DFT results

hydrogen-passivated silicon (111) surface, reaction GeH4(g) + H* → GeH3* + H2(g) (exchange with a surface group; the molecule's Ge atom gives one of its own H atoms to the leaving group, and takes the surface's) at a surface Si atom, 1.15 nm² surface cell by r²SCAN+rVV10 (remark: not checked against measurements) => adsorption energy prior to reaction, negative for binding -0.12 eV, E_rxn (separated products vs. separated reactants) -0.32 eV, reaction energy from separated reactants to adsorbed products, before desorption -0.34 eV, energy of desorption of the gaseous product 0.02 eV
α-cristobalite SiO₂(101) surface with 4.9 single silanols/nm², etch step (*O)3SiH + HCl(g) → (*O)2SiHCl + *OH (HCl breaking the Si-O back bond), 1.63 nm² surface cell by HSE06-D3(BJ)//r²SCAN+rVV10 with a CCSD(T) cluster correction (remark: not checked against measurements) => pre-reaction adsorption energy (negative = favorable) -0.48 eV, E_rxn (product minus isolated reactants) 0.72 eV